Relaxed structures from a DFT study of a Ga vacancy near the interface of pseudomorphic Al0.25Ga0.75N on GaN(0001)

They can include metastable forms and reference structures, such as a clean host or a free molecule. Learned potentials proposed many of the starting structures, and made any amorphous part.

A periodic cell (Al40Ga279N320, charge -2, net moment 1 μB), relaxed in HSE06:
639
Lattice="12.7344 11.0283 0 -12.7344 11.0283 0 0 0 25.7721" pbc="T T T"
N -0.005 1.824 0.721
N -4.782 4.596 0.72
N -1.593 4.596 0.716
N 4.788 4.597 0.725
N -6.37 7.351 0.672
N -3.186 7.356 0.717
N -0.006 7.363 0.671
N 3.194 7.367 0.717
N 6.369 7.355 0.674
N -11.143 10.101 0.719
N -7.961 10.101 0.719
N -4.778 10.109 0.718
N -1.601 10.116 0.721
N 1.593 10.111 0.714
N 4.778 10.117 0.721
N 7.962 10.109 0.717
N 11.137 10.097 0.721
N -9.549 12.848 0.684
N -6.37 12.867 0.719
N -3.188 12.869 0.673
N -0.003 12.87 0.716
N 3.183 12.868 0.672
N 6.368 12.873 0.717
N 9.55 12.865 0.671
N -4.776 15.622 0.718
N -1.591 15.621 0.717
N 1.588 15.621 0.717
N 4.774 15.622 0.717
N -3.185 18.378 0.718
N -0.002 18.375 0.673
N 3.181 18.379 0.717
N 1.608 4.582 0.886
Ga -3.17 3.677 1.325
Ga 0.038 3.693 1.304
Ga 3.157 3.684 1.325
Ga -4.775 6.435 1.334
Ga -1.573 6.429 1.324
Ga 1.59 6.393 1.278
Ga 4.766 6.441 1.338
Ga -6.368 9.182 1.338
Ga -3.183 9.187 1.348
Ga 0 9.175 1.328
Ga 3.182 9.185 1.343
Ga 6.366 9.187 1.336
Ga -7.968 11.948 1.343
Ga -4.775 11.95 1.337
Ga -1.6 11.949 1.338
Ga 1.595 11.944 1.332
Ga -11.149 11.955 1.34
Ga 4.773 11.952 1.337
Ga 7.968 11.954 1.333
Ga 11.142 11.952 1.33
Ga -3.186 14.699 1.339
Ga 3.183 14.697 1.337
Ga 6.37 14.707 1.35
Ga -4.786 17.465 1.338
Ga -1.59 17.463 1.338
Ga 1.585 17.463 1.338
Ga 4.78 17.463 1.337
Ga -0.003 20.212 1.338
Ga -9.555 9.19 1.351
Ga 9.549 9.189 1.351
Ga -6.372 14.706 1.354
Ga -0.001 14.702 1.35
N -3.191 3.673 3.295
N -0.022 3.661 3.316
N 3.214 3.655 3.322
N -4.779 6.435 3.297
N -1.592 6.436 3.296
N 4.78 6.435 3.303
N 1.591 6.46 3.304
N -9.552 9.187 3.307
N -6.367 9.185 3.299
N -3.186 9.191 3.306
N -0.004 9.197 3.296
N 3.186 9.199 3.305
N 6.368 9.189 3.299
N 9.548 9.186 3.307
N -11.141 11.943 3.304
N -7.956 11.939 3.303
N -4.774 11.948 3.298
N 7.959 11.948 3.297
N 11.135 11.94 3.298
N -1.596 11.953 3.299
N 1.593 11.952 3.295
N 4.774 11.953 3.298
N -6.359 14.702 3.309
N -3.182 14.703 3.299
N -0.001 14.705 3.305
N 3.182 14.703 3.297
N 6.364 14.706 3.306
N -4.777 17.462 3.299
N -1.591 17.461 3.298
N 1.589 17.461 3.298
N 4.776 17.462 3.298
N -0.001 20.212 3.3
Ga -0.005 1.841 3.925
Ga -4.772 4.595 3.926
Ga -1.589 4.592 3.92
Ga 1.592 4.597 3.855
Ga 4.775 4.593 3.933
Ga -6.366 7.35 3.933
Ga -3.179 7.348 3.925
Ga 0.006 7.351 3.922
Ga 3.175 7.352 3.922
Ga 6.363 7.352 3.933
Ga -11.145 10.111 3.931
Ga -7.958 10.106 3.932
Ga -4.776 10.108 3.93
Ga -1.591 10.109 3.926
Ga 1.59 10.107 3.924
Ga 4.775 10.111 3.927
Ga 7.957 10.111 3.929
Ga 11.141 10.11 3.929
Ga -9.549 12.865 3.937
Ga -6.369 12.865 3.931
Ga -3.185 12.866 3.934
Ga 0 12.864 3.929
Ga 3.182 12.865 3.932
Ga 6.368 12.866 3.928
Ga 9.553 12.868 3.927
Ga -4.775 15.624 3.932
Ga -1.593 15.623 3.931
Ga 1.592 15.623 3.931
Ga 4.774 15.623 3.93
Ga -3.186 18.378 3.931
Ga -0.001 18.38 3.935
Ga 3.183 18.378 3.931
N -0.001 1.831 5.893
N -4.778 4.595 5.889
N -1.598 4.597 5.89
N 1.593 4.595 5.864
N 4.781 4.598 5.898
N -6.369 7.351 5.892
N -3.187 7.353 5.889
N -0.005 7.356 5.891
N 3.188 7.356 5.891
N 6.37 7.354 5.893
N -11.144 10.104 5.892
N -7.959 10.106 5.893
N -4.777 10.11 5.891
N -1.594 10.112 5.889
N 1.591 10.112 5.888
N 4.776 10.112 5.89
N 7.958 10.11 5.89
N 11.141 10.106 5.891
N -9.55 12.858 5.9
N -6.367 12.865 5.893
N -3.185 12.867 5.893
N -0.001 12.867 5.89
N 3.182 12.867 5.891
N 6.366 12.867 5.89
N 9.549 12.866 5.89
N -4.773 15.623 5.893
N -1.592 15.623 5.891
N 1.591 15.623 5.891
N 4.773 15.623 5.891
N -3.184 18.379 5.891
N -0.001 18.378 5.893
N 3.182 18.378 5.891
Ga -3.182 3.677 6.518
Ga 0.005 3.68 6.499
Ga 3.176 3.68 6.503
Ga -4.774 6.432 6.52
Ga -1.592 6.433 6.516
Ga 1.591 6.426 6.5
Ga 4.774 6.435 6.52
Ga -9.552 9.189 6.523
Ga -6.368 9.189 6.523
Ga -3.184 9.189 6.52
Ga -0.001 9.189 6.518
Ga 3.183 9.189 6.518
Ga 6.366 9.191 6.521
Ga 9.55 9.19 6.522
Ga -11.145 11.946 6.521
Ga -7.96 11.946 6.524
Ga -4.777 11.947 6.523
Ga -1.592 11.946 6.521
Ga 1.591 11.946 6.521
Ga 4.775 11.947 6.521
Ga 7.959 11.948 6.52
Ga 11.143 11.947 6.519
Ga -6.368 14.705 6.524
Ga -3.185 14.704 6.524
Ga -0.001 14.703 6.523
Ga 3.183 14.704 6.523
Ga 6.368 14.705 6.521
Ga -4.777 17.461 6.523
Ga -1.593 17.46 6.524
Ga 1.591 17.46 6.524
Ga 4.775 17.46 6.523
Ga -0.002 20.218 6.522
N -3.186 3.675 8.479
N -0.001 3.676 8.472
N 3.183 3.676 8.472
N -4.777 6.433 8.48
N -1.594 6.434 8.478
N 1.591 6.433 8.47
N 4.776 6.434 8.481
N -9.552 9.188 8.484
N -6.368 9.189 8.482
N -3.185 9.191 8.482
N -0.001 9.193 8.479
N 3.183 9.193 8.481
N 6.366 9.191 8.48
N 9.549 9.189 8.483
N -11.144 11.944 8.482
N -7.958 11.945 8.483
N -4.776 11.947 8.482
N -1.592 11.948 8.48
N 1.591 11.949 8.48
N 4.774 11.948 8.48
N 7.957 11.947 8.48
N 11.14 11.945 8.48
N -6.366 14.703 8.485
N -3.184 14.704 8.482
N -0.001 14.705 8.484
N 3.182 14.705 8.481
N 6.365 14.704 8.482
N -4.775 17.461 8.482
N -1.593 17.46 8.482
N 1.591 17.46 8.482
N 4.774 17.461 8.481
N -0.001 20.217 8.482
Ga -0.001 1.839 9.107
Ga -4.774 4.595 9.113
Ga -1.592 4.595 9.105
Ga 1.592 4.596 9.102
Ga 4.771 4.595 9.108
Ga 3.18 7.35 9.107
Ga -6.367 7.351 9.113
Ga -3.184 7.35 9.112
Ga 0.001 7.351 9.103
Ga 6.365 7.352 9.112
Ga -11.145 10.11 9.115
Ga -7.959 10.109 9.116
Ga -4.777 10.109 9.115
Ga -1.591 10.109 9.113
Ga 1.59 10.11 9.112
Ga 4.775 10.11 9.113
Ga 7.957 10.11 9.114
Ga 11.142 10.11 9.114
Ga -9.552 12.868 9.106
Ga -6.368 12.864 9.116
Ga -3.184 12.866 9.113
Ga -0.001 12.865 9.115
Ga 3.183 12.866 9.113
Ga 6.366 12.865 9.114
Ga 9.55 12.866 9.11
Ga -4.775 15.624 9.116
Ga -1.594 15.624 9.117
Ga 1.592 15.624 9.117
Ga 4.774 15.624 9.116
Ga -3.185 18.379 9.116
Ga -0.001 18.38 9.114
Ga 3.183 18.379 9.116
N -0.001 1.835 11.068
N -4.775 4.597 11.072
N -1.596 4.596 11.066
N 1.593 4.597 11.065
N 4.772 4.596 11.069
N -6.369 7.352 11.068
N -3.186 7.35 11.071
N -0.001 7.353 11.061
N 3.183 7.35 11.068
N 6.367 7.353 11.067
N -11.146 10.109 11.073
N -7.958 10.11 11.074
N -4.779 10.111 11.073
N -1.591 10.112 11.072
N 1.588 10.112 11.071
N 4.777 10.111 11.072
N 7.956 10.111 11.072
N 11.144 10.11 11.072
N -9.551 12.866 11.064
N -6.368 12.863 11.074
N -3.185 12.866 11.069
N -0.001 12.864 11.074
N 3.182 12.867 11.068
N 6.366 12.864 11.072
N 9.549 12.866 11.066
N -4.773 15.625 11.074
N -1.595 15.624 11.075
N 1.593 15.624 11.075
N 4.772 15.625 11.074
N -3.184 18.377 11.074
N -0.001 18.379 11.069
N 3.182 18.377 11.075
Ga -3.184 3.674 11.706
Ga -0.001 3.677 11.691
Ga 3.182 3.674 11.704
Ga -4.778 6.434 11.709
Ga -1.59 6.434 11.704
Ga 1.589 6.434 11.703
Ga 4.775 6.434 11.706
Ga -9.552 9.19 11.7
Ga -6.368 9.188 11.711
Ga -3.185 9.19 11.698
Ga -0.001 9.187 11.706
Ga 3.182 9.19 11.695
Ga 6.366 9.188 11.71
Ga 9.549 9.191 11.699
Ga -11.142 11.949 11.706
Ga -7.963 11.949 11.709
Ga -4.775 11.948 11.711
Ga -1.595 11.948 11.711
Ga 1.593 11.948 11.711
Ga 4.772 11.948 11.711
Ga 7.96 11.949 11.71
Ga 11.14 11.949 11.707
Ga -6.369 14.705 11.697
Ga -3.185 14.702 11.712
Ga -0.001 14.704 11.701
Ga 3.183 14.702 11.712
Ga 6.367 14.704 11.699
Ga -4.779 17.463 11.711
Ga -1.591 17.462 11.713
Ga 1.589 17.462 11.713
Ga 4.777 17.462 11.712
Ga -0.001 20.216 11.711
N -0.001 3.676 13.639
N -9.552 9.189 13.647
N -3.185 9.191 13.645
N 3.183 9.191 13.643
N 9.549 9.19 13.647
N -6.368 14.704 13.645
N -0.001 14.704 13.649
N 6.365 14.704 13.647
N -3.186 3.641 13.666
N 3.182 3.641 13.664
N -4.808 6.451 13.669
N -1.564 6.451 13.664
N 1.56 6.451 13.663
N 4.805 6.451 13.666
N -6.368 9.155 13.671
N -0.002 9.157 13.666
N 6.366 9.156 13.669
N -11.114 11.964 13.666
N -7.99 11.964 13.669
N -4.746 11.965 13.671
N -1.623 11.965 13.671
N 1.621 11.966 13.67
N 4.744 11.966 13.671
N 7.987 11.965 13.669
N 11.111 11.964 13.667
N -3.185 14.67 13.672
N 3.182 14.67 13.672
N -4.806 17.479 13.671
N -1.563 17.479 13.673
N 1.56 17.478 13.673
N 4.804 17.479 13.672
N -0.002 20.183 13.67
Ga -0.002 1.841 14.284
Ga -4.778 4.594 14.288
Ga -1.591 4.595 14.283
Ga 1.589 4.595 14.282
Ga 4.774 4.595 14.286
Al -6.368 7.352 14.276
Ga -3.185 7.354 14.286
Al -0.001 7.352 14.268
Ga 3.182 7.354 14.284
Al 6.365 7.353 14.273
Ga -11.143 10.109 14.287
Ga -7.962 10.109 14.289
Ga -4.775 10.108 14.29
Ga -1.595 10.108 14.288
Ga 1.592 10.108 14.287
Ga 4.772 10.108 14.288
Ga 7.959 10.109 14.29
Ga 11.139 10.109 14.288
Al -9.552 12.867 14.271
Ga -6.369 12.869 14.288
Al -3.185 12.866 14.277
Ga -0.001 12.867 14.291
Al 3.182 12.866 14.276
Ga 6.366 12.868 14.29
Al 9.549 12.867 14.272
Ga -4.779 15.623 14.289
Ga -1.592 15.622 14.291
Ga 1.589 15.622 14.292
Ga 4.776 15.622 14.291
Ga -3.185 18.383 14.29
Al -0.002 18.381 14.277
Ga 3.183 18.382 14.291
N -0.002 1.873 16.235
N -4.808 4.578 16.241
N -1.564 4.578 16.234
N 1.56 4.578 16.233
N 4.804 4.578 16.238
N -6.369 7.352 16.169
N -3.187 7.389 16.238
N -0.002 7.354 16.159
N 3.183 7.389 16.235
N 6.367 7.354 16.165
N -11.114 10.09 16.24
N -7.991 10.091 16.243
N -4.747 10.092 16.244
N -1.624 10.092 16.241
N 1.621 10.093 16.239
N 4.744 10.093 16.241
N 7.988 10.093 16.244
N 11.111 10.091 16.241
N -9.551 12.867 16.162
N -6.369 12.902 16.242
N -3.185 12.866 16.17
N -0.002 12.901 16.245
N 3.182 12.866 16.17
N 6.366 12.902 16.244
N 9.549 12.866 16.163
N -4.807 15.606 16.243
N -1.563 15.606 16.246
N 1.56 15.605 16.246
N 4.804 15.606 16.245
N -3.185 18.416 16.245
N -0.002 18.38 16.17
N 3.182 18.415 16.245
Ga -3.184 3.668 16.848
Al -0.001 3.678 16.84
Ga 3.179 3.67 16.848
Ga -1.585 6.438 16.844
Ga 1.582 6.438 16.846
Ga 4.78 6.439 16.846
Al -9.553 9.191 16.847
Al -3.185 9.19 16.846
Ga -0.001 9.181 16.849
Al 3.182 9.19 16.844
Al 9.55 9.192 16.848
Ga -11.137 11.952 16.844
Ga -7.969 11.953 16.849
Ga 11.133 11.953 16.848
Al -6.37 14.705 16.845
Al -0.002 14.703 16.849
Al 6.368 14.705 16.848
Ga -4.782 6.437 16.852
Ga -6.369 9.182 16.852
Ga 6.366 9.183 16.851
Ga -1.601 11.95 16.853
Ga 1.598 11.949 16.853
Ga -4.771 11.952 16.852
Ga 4.768 11.951 16.853
Ga 7.967 11.953 16.853
Ga -3.186 14.696 16.852
Ga 3.183 14.695 16.853
Ga -4.786 17.467 16.851
Ga -1.587 17.466 16.852
Ga 1.583 17.466 16.853
Ga 4.782 17.466 16.852
Ga -0.002 20.212 16.852
N -0.002 3.677 18.722
N -9.553 9.189 18.736
N -3.186 9.192 18.735
N 3.182 9.193 18.73
N 9.55 9.191 18.737
N -6.368 14.704 18.733
N -0.002 14.704 18.739
N 6.367 14.705 18.737
N -3.186 3.638 18.796
N 3.18 3.64 18.797
N -4.809 6.452 18.804
N -1.563 6.456 18.788
N 1.557 6.455 18.79
N 4.809 6.454 18.794
N -6.369 9.153 18.806
N -0.002 9.156 18.797
N 6.367 9.155 18.804
N -11.11 11.963 18.791
N -7.993 11.965 18.802
N -4.747 11.967 18.807
N -1.627 11.967 18.806
N 1.623 11.965 18.807
N 4.742 11.967 18.806
N 7.992 11.968 18.806
N 11.107 11.966 18.797
N -3.186 14.667 18.807
N 3.182 14.667 18.807
N -4.809 17.481 18.805
N -1.561 17.48 18.807
N 1.557 17.48 18.807
N 4.806 17.48 18.806
N -0.002 20.181 18.805
Ga 0 1.849 19.408
Ga -4.778 4.59 19.419
Ga -1.585 4.595 19.41
Ga 1.575 4.598 19.418
Ga 4.778 4.596 19.407
Al -6.366 7.351 19.413
Ga -3.18 7.359 19.416
Al -0.002 7.351 19.41
Ga 3.179 7.359 19.416
Al 6.363 7.354 19.412
Ga -11.138 10.109 19.415
Ga -7.969 10.106 19.415
Ga -4.769 10.105 19.416
Ga -1.598 10.102 19.418
Ga 1.597 10.1 19.419
Ga 4.764 10.103 19.416
Ga 7.965 10.107 19.416
Ga 11.134 10.111 19.418
Al -9.556 12.867 19.404
Ga -6.372 12.876 19.416
Al -3.187 12.866 19.414
Ga -0.002 12.871 19.416
Al 3.182 12.864 19.415
Ga 6.368 12.875 19.417
Al 9.554 12.87 19.416
Ga -4.788 15.62 19.415
Ga -1.588 15.619 19.415
Ga 1.583 15.618 19.415
Ga 4.783 15.618 19.415
Ga -3.187 18.39 19.415
Al -0.002 18.382 19.413
Ga 3.182 18.389 19.415
N 0.005 1.862 21.341
N -1.566 4.588 21.342
N -6.37 7.352 21.3
N -0.013 7.356 21.277
N 3.194 7.394 21.348
N 6.369 7.355 21.298
N -9.556 12.862 21.286
N -3.189 12.868 21.301
N 3.182 12.866 21.301
N 9.556 12.87 21.301
N -0.002 18.378 21.3
N -4.807 4.577 21.369
N 1.551 4.582 21.356
N 4.805 4.582 21.355
N -3.19 7.394 21.367
N -11.112 10.086 21.368
N -7.995 10.09 21.37
N -4.748 10.094 21.37
N -1.628 10.093 21.369
N 1.621 10.088 21.37
N 4.743 10.094 21.367
N 7.992 10.094 21.37
N 11.108 10.09 21.369
N -6.374 12.906 21.372
N -0.003 12.903 21.371
N 6.368 12.906 21.37
N -4.813 15.605 21.37
N -1.563 15.603 21.37
N 1.557 15.603 21.37
N 4.806 15.604 21.37
N -3.185 18.417 21.37
N 3.181 18.416 21.37
Ga 3.152 3.685 21.94
Ga -3.164 3.676 21.995
Al -0.007 3.674 22.014
Ga -4.779 6.437 21.978
Ga -1.575 6.435 21.979
Ga 1.577 6.439 22.04
Ga 4.77 6.444 21.975
Al -9.555 9.191 21.978
Ga -6.37 9.181 21.976
Al -3.185 9.19 21.979
Ga -0.001 9.162 21.991
Al 3.182 9.18 21.988
Ga 6.365 9.184 21.977
Al 9.551 9.193 21.978
Ga -1.603 11.948 21.978
Ga 1.598 11.943 21.98
Ga -11.144 11.958 21.977
Ga -7.98 11.956 21.977
Ga -4.775 11.954 21.978
Ga 4.77 11.951 21.979
Ga 7.975 11.958 21.979
Ga 11.147 11.964 21.993
Al -6.381 14.71 21.978
Ga -3.19 14.696 21.976
Al -0.003 14.701 21.977
Ga 3.183 14.693 21.977
Al 6.372 14.707 21.979
Ga -4.79 17.468 21.977
Ga -1.587 17.466 21.976
Ga 1.581 17.465 21.976
Ga 4.783 17.465 21.977
Ga -0.004 20.212 21.976
N 3.415 3.498 23.845
N -0.149 3.571 23.799
N -3.213 3.644 23.939
N -4.815 6.458 23.932
N -1.564 6.462 23.927
N 4.817 6.468 23.928
N 1.56 6.65 23.877
N -6.371 9.147 23.931
N -9.556 9.183 23.871
N -3.195 9.196 23.87
N -0.032 9.189 23.938
N 3.211 9.231 23.872
N 6.373 9.159 23.932
N 9.544 9.176 23.869
N -11.116 11.947 23.93
N -7.992 11.948 23.934
N 11.091 11.926 23.938
N -4.749 11.97 23.934
N -1.638 11.982 23.932
N 1.624 11.973 23.933
N 4.748 11.984 23.933
N 7.992 11.969 23.933
N -6.362 14.708 23.871
N -3.187 14.669 23.932
N -0.003 14.705 23.869
N 3.179 14.667 23.932
N 6.358 14.712 23.87
N -4.813 17.482 23.933
N -1.56 17.477 23.932
N 1.555 17.477 23.932
N 4.806 17.481 23.933
N -0.005 20.166 23.931
Ga -0.006 1.884 24.529
Ga -4.777 4.595 24.534
Ga -1.523 4.579 24.521
Al -6.366 7.349 24.543
Al 0.028 7.342 24.53
Ga 3.143 7.349 24.523
Ga -3.172 7.351 24.531
Al 6.361 7.362 24.544
Ga -11.15 10.103 24.535
Ga -7.965 10.094 24.537
Ga -4.775 10.106 24.534
Ga -1.607 10.116 24.536
Ga 1.595 10.091 24.523
Ga 4.775 10.12 24.536
Ga 7.966 10.111 24.533
Ga 11.131 10.099 24.536
Ga -6.378 12.875 24.536
Al -3.192 12.871 24.544
Ga -0.003 12.867 24.532
Al 3.182 12.865 24.542
Ga 6.373 12.88 24.533
Al 9.563 12.875 24.536
Ga -4.782 15.624 24.536
Ga -1.59 15.619 24.534
Ga 1.584 15.618 24.534
Ga 4.777 15.62 24.534
Ga -3.189 18.382 24.535
Al -0.003 18.376 24.544
Ga 3.181 18.383 24.535
Ga 4.795 4.637 24.56
Al -9.571 12.81 24.574
